Calculated properties

rubidium cyanate in Ima2 | r²SCAN+rVV10 | density: 3.02 g/cm³ | energy above competing phases: -7 meV/atom | cohesive energy: 5.16 eV/atom